First-principles data

Q: What does DD-PBE0 give for Sr3Al2As4 in C2/c, No. 15?
A: The calculated bandgap energy is 1.8 eV.

In experiments on InGaZnO4 (R-3m), the band gap is 3.5 eV (single crystal).
Task: estimate the evGW0@PBEsol result for IGZO in R3m, No. 160.
Answer: calculated bandgap energy 3.3 eV

Q: What does HSE06 give for Nb3V2 in Fmmm (remark: doubtful: it relaxed to a cell whose proportions differ from the given one's by over 8%)?
A: The calculated bandgap energy is 0.0 eV.

Q: What does HSE06 give for SrPb5Te6 in C2/m, No. 12?
A: The calculated bandgap energy is 1.5 eV.